First-principles data

LDA (VWN) run on ordered Al0.5Ga0.5P in P-4m2, no. 115 (remark: doubtful: it includes the strain energy of another functional's geometry) finished: energy of mixing from AlP and GaP in the F-43m structure = 4.361 meV/atom
DFT (LDA) run on ordered Al0.25Ga0.75P in P-43m, no. 215 finished: energy of mixing from AlP and GaP in the F-43m structure = 2.145 meV/atom
DFT (LDA) run on Al3GaP4 in P-43m finished: energy of mixing from AlP and GaP in the F-43m structure = 2.063 meV/atom